First-principles data

When HfTi<sub>2</sub>N<sub>4</sub> (space group Cmcm) is calculated with GGA-PBEsol, the total magnetic moment per atom is 0.00 Bohr magnetons per atom.
When PbB<sub>2</sub>Se<sub>4</sub> (space group P2<sub>1</sub>/c) is calculated with r²SCAN, the electron density-of-states effective mass is 2.46 m₀, the hole DOS mass is 1.43 m₀, the minimum energy separation to the next conduction band for states near the CBM is 0.00 eV, the m*<sub>e</sub> along the lightest axis is 0.32 m₀, the m*<sub>e</sub> along the heaviest axis is 4.81 m₀ and the magnitude of the exchange splitting of the conduction band edge is 0.00 eV.
When La<sub>3</sub>Cu<sub>2</sub>Si<sub>3</sub> (space group Cmcm) is calculated with r²SCAN, the bulk modulus K is 74 GPa.
We ran r²SCAN on Li<sub>4</sub>CdO<sub>3</sub> (space group R-3m) and found that its static dielectric constant ε<sub>0</sub> in the Fröhlich polaron model is 10.1 and its ⟨ħω_LO⟩ is 71 meV.
We ran r2SCAN+rVV10 on Li<sub>5</sub>Sr<sub>3</sub>Cd<sub>2</sub> (space group Cmmm) and found that its modulus of rigidity is 8 GPa and its E-modulus is 21 GPa.
When antisite Te on the Sr sublattice (Te<sub>Sr</sub>) in SrPdTeO<sub>6</sub> (space group P312) is calculated with the study of a defect (r2SCAN, against HSE06's band edges, with one trapped carrier's self-interaction removed), the ΔE<sub>f</sub> of the defect at midgap under optimal growth conditions for its formation is 2.06 eV.
We ran r2SCAN+rVV10 on Ho(TeO<sub>3</sub>)Cl (space group Pnma) and found that its crystal density is 5.54 g cm⁻³ and its energy relative to competing phases is -8 meV per atom.
We ran r2SCAN+rVV10 on Sr<sub>2</sub>MnAs<sub>2</sub> (space group Ibam) and found that its modulus of rigidity is 27 GPa and its E-modulus is 69 GPa.
When a (010)-oriented surface of BaNiO2 (barium nickel oxide) (space group Cmcm) is calculated with RPBE, the H adsorption energy (RPBE) is -0.07 eV, the O adsorption energy (RPBE) is 1.85 eV and the RPBE adsorption energy of H relative to that of O is -1.91 eV.
When LaGaTe<sub>2</sub> (space group R-3m) is calculated with r²SCAN, the modulus of rigidity is 19 GPa and the E-modulus is 47 GPa.
We ran r2SCAN+rVV10 on ordered In<sub>0.5</sub>Ga<sub>0.5</sub>As<sub>0.5</sub>P<sub>0.5</sub> (space group R3m) and found that its average volume per atom is 24.0 Å³/atom.
When Ag<sub>2</sub>CdGeTe<sub>3</sub>Se (space group Cm) is calculated with r²SCAN, the average volume per atom is 30.7 Å³/atom.
When a neutral Se vacancy in Rb2HgSe2 (space group Pbam) is calculated with r2SCAN+rVV10, the total magnetic moment change ΔM upon vacancy formation is 0.00 μ_B.
When a (012) slab of ordered NiGe<sub>0.25</sub>Si<sub>0.75</sub> (space group P2<sub>1</sub>/m) is calculated with RPBE, the H adsorption energy (RPBE) is -0.47 eV.
When ordered CuIn<sub>0.875</sub>Ga<sub>0.125</sub>SeS (space group C2) is calculated with HSEsol, the enthalpy of formation is -0.62 eV atom⁻¹.
When Lu<sub>2</sub>AuZn (space group Fm-3m) is calculated with r²SCAN, the average volume per atom is 21.1 Å³/atom.